Calculated properties

Calculations on a complex of yttrium incorporated on the aluminum sublattice and an aluminum monovacancy in alpha-aluminum oxide (R-3c) (charge 0, spin 1/2, about C1 symmetry, nucleus: Al with 6 O at 1.82 to 2.00 Å, 1.87 Å from the atom with the most spin) with HSE (remark: a lower, rearranged state exists) yield an aluminum-27 nuclear quadrupole coupling eQV_zz/h of -2.60 MHz, a η of 0.32, an atomic spin population (Voronoi partitioning) of -0.007 electrons, a s contribution to the site's PAW-sphere spin magnetisation of -0.003 electrons, a spin-up minus spin-down p occupation in the atom's PAW sphere of -0.005 electrons and a d-orbital spin population in the atom's PAW sphere of -0.001 electrons.
Calculations on a complex of carbon incorporated on the nitrogen sublattice and sulfur incorporated on the nitrogen sublattice in wurtzite aluminum nitride (P6₃mc) (charge +1, spin 1/2, about Cs symmetry, nucleus: Al with 3 N at 1.88 to 1.90 Å and 1 C at 1.94 Å, 1.94 Å from the atom with the most spin, mean of 2 alike) with HSE yield an aluminum-27 nuclear quadrupole coupling eQV_zz/h of -4.55 MHz, a η of 0.88, an atomic spin population (Voronoi partitioning) of 0.004 electrons, a s contribution to the site's PAW-sphere spin magnetisation of -0.003 electrons, a spin-up minus spin-down p occupation in the atom's PAW sphere of -0.004 electrons and a d-orbital spin population in the atom's PAW sphere of 0.004 electrons.